Computed values

r²SCAN ΔSCF on r²SCAN+rVV10 geometries run on amorphous Al2O3 with 7.2 OH groups/nm², surface Al atom (bonded to 5 O, and to Cl of the adsorbate; 1.9 Å below the adsorbate-free surface's top heavy atom) beside intact adsorbed InCl3, adsorption density 0.90 nm⁻² (remark: its lab check passed, but had no case like this; one small patch, and a learned potential made the glass; the surface is metastable, as it has a lower form; a bond of the surface opens) finished: ΔBE(Al 2p3/2) vs. the substrate peak = 0.65 eV, initial-state term of ΔE_B(Al 2p3/2) relative to the substrate line = 0.69 eV, Al 2p3/2 final-state shift vs. the substrate line = -0.04 eV